First-principles data

formula & symmetry & functional & remark & result \\
\hline
Mn2Au4Pd3 & C2/m, #12 & GGA-PBEsol & not the ground state & mean atomic volume 15.5 Å³/atom \\
Sr3WO6 & C2/m & SevenNet-l3i5 (machine-learned potential) & without LO-TO splitting & highest phonon wavenumber at q = 0 (without LO–TO splitting) 770 cm^-1 \\